monoclinic TaHfSe₃Te in Pm, No. 6 | PBE+D3(BJ) | density of states within about 0.4 eV of the Fermi level 0.413 states/eV per atom
trigonal MoNbSe₃Te in P3m1, No. 156 | LDA | density of states within about 0.4 eV of the Fermi level 0.464 states/eV per atom
rhombohedral Al₃FeLu₂ in R-3m, No. 166, neutral V_Fe, 24-atom simulation cell | PBE | density of states within about 0.4 eV of the Fermi level 0.750 states/eV per atom | spin polarisation near the Fermi level -16.22 % | net spin moment of the cell 4.56 μB | largest spin moment on one atom 1.821 μB
orthorhombic TaTiSi₄ in F222, No. 22, neutral V_Ta, 36-atom simulation cell | r²SCAN | density of states within about 0.4 eV of the Fermi level 0.311 states/eV per atom